[r²SCAN+rVV10] Sn:HfO2, monoclinic P21/c, with Sn on 3.12% of cation sites and uncompensated V_O on 1.56% of O sites, fully relaxed, single Hf31SnO63 SQS: effective coordination number of Sn = 4.9, mean bond length of Sn = 2.246 Å, effective coordination number of Hf = 6.7, mean bond length of Hf = 2.124 Å, effective coordination number of O = 3.4, mean bond length of O = 2.126 Å